First-principles data

wurtzite ZnO doped with Sc (4.17% of cation sites), charge-compensated by cation vacancies (2.08% of cation sites), stress-free, one quasi-random Zn45Sc2O48 cell; r²SCAN (remark: not checked against measurements); static permittivity perpendicular to c (at fixed strain) 8.80; static permittivity along c (at fixed strain) 11.01
model SiOCH: methylated a-SiO$_{2}$, 2.8 Si-CH$_{3}$ nm⁻², 1.4 OH nm⁻², reaction [C2H3O2]* + MoCl5 → Cl* + [C2H3O2]MoCl4 at a full inhibitor layer of acetic acid (bound by AcOH + OH* → C2H3O2* + H2O; 0.7 per nm²), 1.45 nm² cell, gas at 10 Pa; transition-state theory on optB88-vdW//r2SCAN+rVV10 (remark: not checked against measurements; from a constrained structure, not a true saddle; one patch of a glass that a learned potential made; the slab may have a lower form; with estimated vibrations); log10 of the net rate per site in s⁻¹, ignoring competing reactions (250 °C) -6.3; log10 of the net rate per site in s⁻¹, ignoring competing reactions (400 °C) -5.1; log10 of the net rate per site in s⁻¹, ignoring competing reactions (550 °C) -4.3
BaTiO$_{3}$ (space group No. 99), tetragonal perovskite structure, in tension along [110], other stresses relaxed; r²SCAN (remark: in r2SCAN the structure is unstable, or nearly so, even before it's strained); true tensile stress (at 15% tensile strain) 31.4 GPa; true tensile stress (at 17.5% tensile strain) 35.0 GPa; true tensile stress (at 20% tensile strain) 38.1 GPa; true tensile stress (at 22.5% tensile strain) 40.9 GPa; true tensile stress (at 25% tensile strain) 43.2 GPa; true tensile stress (at 27.5% tensile strain) 45.3 GPa
the reaction Rh(MeCp)* + O* → Rh(cyclo[C(CH2)CHCHCHCH])* + OH* on Rh(211); r2SCAN+rVV10//rev-vdW-DF2 (remark: this method puts whole depositions too far uphill; the slab's lower magnetic state isn't used); reaction energy (each species adsorbed separately) -0.59 eV
C15 ScIr$_{2}$ (space group No. 227), r2SCAN structure; r2SCAN + spin-orbit coupling + Boltzmann transport with a constant mean free path (remark: the same calculation in r2SCAN missed its lab check; the lattice has imaginary phonons at 295 K in one or more functionals; the mean Hall coefficient's sign depends on the scattering that is assumed); apparent carrier density from the size of the mean Hall coefficient at 295 K 5.50 ×10²² cm⁻³; Hall mobility at 295 K per nm of mean free path 0.437 cm²/(V s)
a-HfO$_{2}$ (6.7 OH/nm²), reaction Hf(NMe2)4 → HfC8H24N4(H)* (in which the surface's O-H bond parts, with what it took from the surface in brackets; Hf(NMe2)4 = tetrakis(dimethylamido)hafnium), 1.19 nm² cell; HSE06-D3(BJ)//r2SCAN+rVV10 (remark: r2SCAN+rVV10 missed its lab check on barriers; from a constrained structure, not a true saddle; one patch of a glass that a learned potential made); transition-state energy (relative to the separated reactants) -2.47 eV
organosilicate glass (SiCOH) with two methyl groups to three Si (modelled as Si27C18O45H54), one Ne atom, at one cell's bottleneck, centred 1.88 Å from the nearest atom of the undisturbed glass, closest contact Ne to H 2.09 Å; rev-vdW-DF2 on r2SCAN+rVV10 geometries (remark: not checked against measurements; the glass is a bond-switching model); barrier to permeation (highest point of the easiest path through the glass, relative to the free gas) 0.30 eV; barrier to diffusion (highest point of the easiest path through the glass, relative to the lowest site) 0.39 eV
Σ61 (650)[001] symmetric tilt grain boundary in diamond-cubic Si; r²SCAN (remark: not checked against measurements; may depend on the cell's size); work of separation 2.86 J/m²
electron-attachment-induced cleavage of vapor-phase BH$_{3}$(OH$_{2}$) into neutral BH$_{2}$(OH$_{2}$) and the atomic hydrogen anion; r2SCAN-D4//ωB97X-D3(BJ) (remark: not checked against measurements); thermochemical threshold energy at 0 K 3.49 eV
pristine tantalum (110) substrate, Cl atom (bonded to 3 Ta of the surface; Cl-surface Ta 2.52 to 2.72 Å) of reacted AlCl3 (split into Al (on Ta) and 3 × Cl (on Ta)), coverage 0.81 per nm²; RPBE ΔSCF on r2SCAN+rVV10 geometries (remark: not checked against measurements; other products may be lower); core-level Cl 2p3/2 binding-energy shift (relative to Cl bonded to Al in gaseous AlCl3, after adding the adsorbate-free surface's work function) -1.77 eV
amorphous Al2O3 with 7.2 OH per nm², reaction Mo(C6H6)2 → Mo(C6H6)* + C6H6 at a full inhibitor layer of acetic acid (bound by AcOH + OH* → C2H3O2* + H2O; 5.4 per nm²), less one molecule per cell,, 1.11 nm² cell, gas at 10 Pa; transition-state theory on optB88-vdW//r2SCAN+rVV10 (remark: not checked against measurements; a lower path may exist; a structure isn't fully relaxed; an unconfirmed saddle; one patch of a glass that a learned potential made; the reference layer relaxed to a lower form; the separated products may be too high; the slab has a lower form; with estimated vibrations); log10 of the net rate per site in s⁻¹, ignoring competing reactions (150 °C) -19.4; log10 of the net rate per site in s⁻¹, ignoring competing reactions (250 °C) -15.0; log10 of the net rate per site in s⁻¹, ignoring competing reactions (350 °C) -12.1
SiMe2(NMe2)2 adsorbed on hydroxylated monoclinic ZrO2(-111), with 4.5 bridging OH per nm², coverage 0.75 per nm², intact; rev-vdW-DF2//r2SCAN+rVV10 (remark: not checked against measurements; a bond of the surface opens); adsorption energy (negative if bound) -1.08 eV
fragmentation of gas-phase SiH$_{2}$=NH into neutral SiH$_{2}$N and the atomic hydrogen anion upon electron capture, parent molecule: silanimine; ωB97M-V//ωB97X-D3(BJ) (remark: not checked against measurements); thermochemical threshold energy at 0 K 3.87 eV
gas-phase reaction ZrF(OH)3 → ZrF(OH)2 + OH; r2SCAN-D4//PBE0-D3(BJ) (remark: not checked against measurements); bond dissociation enthalpy at 298 K 513.7 kJ/mol
amorphous In-Ga oxide (In:Ga = 1:1), Ga atom (bonded to 4 O; 3.69 Å from the defect) at an O vacancy holding one H (charge +1; as H on metal; the missing O was bonded to 3 In; nearest metals In at 2.0 Å, In at 2.1 Å, In at 2.5 Å, Ga at 3.2 Å and In at 3.5 Å); LAK on r2SCAN geometries (remark: such values missed their lab check; a learned potential made the glass); quadrupole coupling C_Q of ⁷¹Ga 21.0 MHz
isolated neutral Co–Os diatomic system, lowest electronic state found, classical scattering by the repulsive part of the potential, by centre-of-mass energy; scalar-relativistic r2SCAN (remark: not checked against measurements); momentum-transfer cross section (at 100 eV) 3.97 Å²; momentum-transfer cross section (at 300 eV) 2.65 Å²; momentum-transfer cross section (at 1000 eV) 1.56 Å²; momentum-transfer cross section (at 3000 eV) 0.881 Å²
Si-N cleavage reaction in silicon nitride wet etching by aqueous OH⁻ (model cluster Si(NHSiH$_{3}$)(NH$_{2}$)$_{2}$-NH$_{2}$), 3 further explicit waters, etchant at 1 mol/L, associative path; ωB97M-V/SMD//B3LYP-D4 (remark: this method missed its lab check; ωB97M-V's Si-N barriers are far below those from measured etch rates); Gibbs energy barrier at 25 °C (largest rise from the reactants or any minimum reached first) 61.1 kJ/mol; log10 of the Eyring rate per bond in s⁻¹ (25 °C, 1 mol/L of etchant) 2.1; log10 of the second-order Eyring rate constant per bond in L mol⁻¹ s⁻¹ (25 °C, dilute limit) 2.1
a-InGaZnO (In:Ga:Zn = 5:1:6), O atom (bonded to 1 In and 3 Zn; 2.99 Å from the defect) at an O vacancy (charge 0; the missing O was bonded to 2 In and 2 Zn; nearest metals Zn at 2.1 Å, In at 2.3 Å, Zn at 2.3 Å, In at 2.5 Å and Zn at 2.9 Å); HSE06 on r2SCAN geometries (remark: such values missed their lab check; a learned potential made the glass; it may ionize in a larger cell; the sign means little, as η is near 1); quadrupole coupling C_Q of ¹⁷O -2.39 MHz
first transition state in the aqueous cleavage of the Si-O bond of Si(NHSiH3)2(OH)-OSiH3 (a cluster model of silicon oxynitride) by HF, 3 further explicit waters, etchant at 1 mol/L, associative path; at this point: Si-F forms and 2 H transfers; ωB97M-V/SMD//B3LYP-D4; Si-O Wiberg bond order (bond to the leaving group) 0.60; intrinsic atomic orbital charge on the central Si 1.81 e; intrinsic atomic orbital charge on the leaving O -1.02 e; Si-F Wiberg bond order (forming bond) 0.21
a free-standing (011) film of 8 cation layers cut from polar orthorhombic (Pca21) Hf0.5Zr0.5O2, polar axis c, Hf and Zr in alternate planes, with 3 H2O taken up on each face and 1 × (H⁺ taken off on the positive face and H⁺ added on the negative face) per 37 Å² cell; r2SCAN on r2SCAN+rVV10 geometries (remark: not checked against measurements; rough, as the bare film leaves this phase); energy change from the bare film (per cell, taking up H2O, negative if favorable) -7.152 eV
the aqueous conversion of [AlF4(H2O)2]⁻ (octahedral, singlet) to [AlF4]⁻ (tetrahedral, singlet), balanced by liquid water; ωB97M-V/SMD//B3LYP-D4 with no outer waters (remark: not checked against measurements); standard Gibbs energy change at 25 °C -33.4 kJ/mol
Ge–O bond cleavage in Ge(OH)F$_{2}$-OGe(OH)$_{3}$ (a cluster model of GeO$_{2}$) by F⁻ in aqueous solution, 3 further explicit waters, etchant at 1 mol/L, associative path; ωB97M-V/C-PCM//B3LYP-D4 (remark: this method missed its lab check); Gibbs energy of the fourth transition state relative to the separated reactants (Ge-O breaks, 25 °C) -34.6 kJ/mol; Gibbs energy of the product complex relative to the separated reactants (25 °C) -51.8 kJ/mol
scission of CHNH$_{2}$* into CHNH* and H* on the (100) face of the δ phase of Ni$_{2}$Si terminated by Ni (axes b < a < c); RPBE//rev-vdW-DF2 (remark: not checked against measurements); reaction energy (each species adsorbed separately) -0.18 eV
zinc blende GaN with In on 8.33% of the cation sites, stress-free, one quasi-random Ga44In4N48 cell; r²SCAN (remark: not checked against measurements); energy relative to the wurtzite phase 14.4 meV per formula unit